Calculated properties

Task: estimate the r2SCAN+rVV10 result for C18H18N2O8 (P-1).
Answer: electron occupation of the 2p subshell per nitrogen atom 3.6 and DOS-weighted average of E − E_VBM over occupied N 2p states -4.06 eV